First-principles data

Mg substituting for Cu at the (211) twin boundary in θ-CuAl2, substituting on the most compressed Cu site, one solute atom per 0.74 nm² by r2SCAN (remark: not checked against measurements; a lower, rearranged form isn't counted) -> segregation energy from substitutional solution in the CuAl2 bulk (negative when the solute is bound) -0.17 eV